formula & case & functional & remark & result \\
\hline
interstitial H near the interface of SiO2 on Si(001) (model 3) & 8.3 Å into the Si from interface 1, bonded to 2 Si at charge +1, bonded to 1 Si at charge -1 & HSE06 & one site in one model; a metastable level; this method missed its lab check & (0/-1) charge transition level above the a-SiO2 VBM 4.06 eV; energy from the 0/-1 transition level up to the amorphous SiO2 CBM 3.41 eV \\
interstitial C near the interface of SiO2 on 4H-SiC(11-20) & 6.4 Å into the 4H-SiC from interface 1, bonded to 1 C + 2 Si at charge +2, bonded to 1 C + 3 Si at charge -2 & HSE06 & one site in one model; this method missed its lab check & (+1/0) charge transition level above the a-SiO2 VBM 3.99 eV; energy from the +1/0 transition level up to the amorphous SiO2 CBM 3.48 eV; trap energy ET − EV for the 0/-1 transition, with EV of 4H-SiC 2.40 eV; ε(0/-1) relative to the conduction band minimum of 4H-SiC, measured downward 0.73 eV; (0/-1) charge transition level above the a-SiO2 VBM 4.78 eV; energy from the 0/-1 transition level up to the amorphous SiO2 CBM 2.69 eV \\